Calculated properties

Formula & Theory & Result \\
\hline
tetragonal Ni2B (110)/tetragonal AgGaTe2 (110) & r2SCAN+rVV10 & minimum interfacial distance 2.27 angstrom; interface dipole 0.115 eV \\
Fm-3m SrTe(100) on P21/c ZrO2(11-1) & r2SCAN+rVV10 with HSE06 band edges & valence band lineup (SrTe measured from ZrO2) 2.96 eV; conduction band lineup (SrTe measured from ZrO2) -0.0457 eV \\